[r²SCAN] tetragonal CoTi2 (I4/mcm, tetragonal): energy of formation = -0.20 eV/atom
[HSE] orthorhombic AlNbO4 (aluminum niobate) (Cmmm, orthorhombic): energy of formation = -2.86 eV/atom
[GGA-PBEsol] monoclinic RuPSe (P21/c, monoclinic): energy of formation = -0.54 eV/atom
[r²SCAN] tetragonal Cu2NiSi (I4/mmm, tetragonal): energy of formation = -0.17 eV/atom
[r²SCAN] orthorhombic ordered Ge0.75Si0.25 (Pmma, orthorhombic): energy of formation = 0.01 eV/atom
[LDA] rhombohedral InLiNa2Br6 (R3, rhombohedral): energy of formation = -1.64 eV/atom
[MACE-MPA-0 (machine-learned potential)] HfAlSe (P4/nmm): energy of formation = -0.76 eV/atom
[optB88-vdW] rhombohedral Hf3STe5 (R3, rhombohedral) (remark: doubtful: it includes the strain energy of another functional's geometry): energy of formation = -0.99 eV/atom
[BLYP] tetragonal SnSi6C (P-42m, tetragonal): energy of formation = 0.33 eV/atom
[LAK] Cu2CdSnTe4 (I-42m) (remark: doubtful: it includes the strain energy of another functional's geometry): energy of formation = -0.30 eV/atom
[HSE] rhombohedral BiCdSbTe (R3m, rhombohedral): energy of formation = -0.17 eV/atom
[GGA-PBEsol] rhombohedral NiCaSi2 (R3m, rhombohedral): energy of formation = -0.58 eV/atom